{"formula": "Cs2TlGaF6", "sg": "Fm-3m", "xc": "PBEsol", "fraction of the positive contribution to thermal expansion canceled by modes with negative Grüneisen parameters at room temperature (PBEsol) [%]": 0.0}